DFT results

CaCu4SbAs (Cmmm) (at 3 GPa) was studied in r²SCAN, where its electronic DOS in a window of about ±0.4 eV centered on the Fermi energy equals 0.212 states/eV per atom.

wurtzite aluminum phosphide (-1.5% biaxial strain parallel to (0001)) was studied in GGA-PBEsol (remark: doubtful), where its CBM effective mass equals 0.33 m_0.

tetragonal Li2SrGeSe4 (I-42m) (0.5 GPa) was studied in HSE, where its a equals 6.871 Å, its unit-cell parameter c equals 8.082 Å, its crystal density equals 4.265 g/cm^3, its mean nearest-neighbor separation equals 2.514 Å, its d_min(Sr–first shell) equals 3.229 Å and its largest Sr–ligand distance in the first coordination shell equals 3.311 Å.

tetragonal MgK2SiSe4 (I-42m) was studied in GGA-PBEsol, where its CBM effective mass equals 0.27 m_0.

orthorhombic Cu2BiSbS2Cl4 (Amm2) was studied in r2SCAN+D3(BJ), where its ΔEf equals -0.72 eV atom⁻¹.

Within r²SCAN, tetragonal NbPt2Ni intermetallic (I4/mmm) is found to have a cell volume per atom of 14.5 Å³/atom.

tetragonal zirconium telluride Zr3Te (I-4) was studied in HSE, where its calculated bandgap energy equals 0.00 eV.

Within MACE-MPA-0 (machine-learned potential), tetragonal titanium manganese sulfide TiMnS8 (P422) is found to have a ΔEf of -0.32 eV atom⁻¹.

trigonal vanadium tungsten molybdenum selenide VWMoSe6 (P3m1) was studied in LDA, where its highest spin moment of any atom equals 0.001 μB.

Within evGW0@r2SCAN, InAl4N2P3 (R3m) (+1% biaxial strain in the (0001) plane) is found to have a calculated smallest direct gap of 1.009 eV.

Within GGA-PBEsol, orthorhombic hafnium molybdenum cobalt germanide Hf3MoCo2Ge3 (Amm2) (remark: without LO-TO splitting) is found to have a top zone-centre optical mode of 291 1/cm.

CO2 (P42/mnm) (at 1.5 GPa) was studied in HSE06+D3 (remark: doubtful: two programs disagree under rVV10), where its change in cell volume equals -12.70 %.

orthorhombic K2SI3Br3 (Fmm2) (+0.8% biaxial strain parallel to (001)) was studied in GGA-PBEsol (remark: doubtful), where its reciprocal of the direction-averaged inverse hole effective mass equals 0.707 m_0.

Within GGA-PBEsol, Ni8CuAg (P4/m) (on the lattice of Pt8CuAg) is found to have an electronic DOS in a window of about ±0.2 eV centered on the Fermi energy of 1.903 states/eV per atom, a spin polarization near the Fermi level of -76.89 % and a highest spin moment of any atom of 0.703 μB.

Within MACE-MPA-0 (machine-learned potential), orthorhombic SbGaNAs (Pmm2) (remark: doubtful: it relaxed to a cell whose proportions differ from the given one's by over 8%; without LO-TO splitting) is found to have a top zone-centre optical mode of 445 1/cm.

cubic sodium calcium tantalum oxide NaCa4Ta3O12 (Im-3m) was studied in GGA-PBEsol, where its ΔEf equals -2.81 eV atom⁻¹.